Calculations on the CaMgAu2 (110) surface [P4/mmm, No. 123] (film thickness 12.1 Å) with r²SCAN+SOC yield a work function Φ of 3.3 eV.
With MVS, we obtain for the (110) surface of Pd2InAl [P4/mmm] (8.6 Å film) a work function Φ of 4.6 eV.
With PBEsol, we obtain for the Nb8Ni (100) surface [I4/mmm, No. 139] (film thickness 14.3 Å) a work function Φ of 3.8 eV.
With HSE03, we obtain for the Ni4AgAl5 (110) surface [P4/mmm, No. 123] (film thickness 6.1 Å) a work function Φ of 4.7 eV.
Calculations on a (100) film of Y8Ag2Ga (about 8 Å thick (on the ordered crystal's own axes), with Cu for the outermost Ag) with LDA yield a work function Φ of 3.3 eV.
With PBEsol, we obtain for a (11-20) surface slab of ScPdSi (ca. 11 Å thick, in the ordered crystal's own setting) a work function Φ of 4.2 eV.
With HSE06, we obtain for the (100) surface of Pt2Pd8Bi [C2/m] (13.8 Å film) a work function Φ of 5.2 eV.
Calculations on the AuInBi (11-20) surface [P3m1, No. 156] (film thickness 4.7 Å) with HSE06 yield a work function Φ of 4.0 eV.
With r2SCAN, we obtain for a (001) surface slab of Pt3AgCu8 (thickness ≈ 13 Å, indexed as {111} in the underlying cubic cell, Ni substituted for the outermost Cu) (remark: doubtful: the cells may differ in a second way, such as a distortion that only some of them made, so their differences needn't come from the stated change) a work function Φ of 4.9 eV.
With optB88-vdW, we obtain for the Ta5Cu (110) surface [C2/m, No. 12] (film thickness 12.8 Å) a work function Φ of 4.1 eV.
Calculations on a (100) surface slab of YAu (approximately 11 Å thick, with Ag on the outermost Au sites) with BEEF-vdW yield a work function Φ of 3.5 eV.
Calculations on an isolated sheet of GeP [R-3m, No. 166] (3 ML) with rVV10 yield a work function Φ of 5.1 eV.
Calculations on the D022 NbAl3 (100) surface (film thickness 5.7 Å) with PBEsol yield a work function Φ of 4.5 eV.
Calculations on the CuIn3 (110) surface [P21/m, No. 11] (film thickness 7.1 Å) with HSE06 yield a work function Φ of 3.9 eV.
Calculations on the Hf3ZrC2Sn2 (11-20) surface [P3m1, No. 156] (film thickness 6.6 Å) with PBEsol yield a work function Φ of 3.5 eV.
Calculations on a (101) film of Ti2Pd (about 12 Å thick, with Bi for the outermost Ti) with HSE06 yield a work function Φ of 4.4 eV.
With r²SCAN+rVV10, we obtain for the (10-10) surface of CoPdSb2 [P-3m1] (13.7 Å film) a work function Φ of 4.8 eV.
Calculations on a (001) surface slab of InSe (approximately 9 Å thick, with Ga on the outermost In sites) with HSE06 yield a work function Φ of 4.4 eV.
Calculations on the Mg2Ni3As (10-10) surface [P63/mmc, No. 194] (film thickness 12.9 Å) with r2SCAN yield a work function Φ of 4.1 eV.
Calculations on the (001) surface of Ni2Al5 [C2/c] (13.2 Å film) with HSE03 yield a work function Φ of 4.4 eV.
Calculations on the (100) surface of W7Ag [Cmmm] (7.9 Å film) with HSE06 yield a work function Φ of 4.2 eV.
Calculations on a (100) surface slab of LaAg4Al2 (ca. 10 Å thick, in the ordered crystal's own setting) with PBEsol yield a work function Φ of 4.0 eV.
Calculations on the (101) surface of AgF2 [I4/mcm] (6.1 Å film) with PBEsol yield a work function Φ of 6.9 eV.
Calculations on a (100) film of YFe4Ge2 (about 7 Å thick, with Sn for the outermost Ge) with BEEF-vdW yield a work function Φ of 4.6 eV.